Calculated properties

Calculations on SrAg2S2 (P-3m1, No. 164) with r2SCAN meta-GGA (remark: without LO-TO splitting) yield a highest phonon wavenumber at q = 0 (without LO–TO splitting) of 258 cm^-1.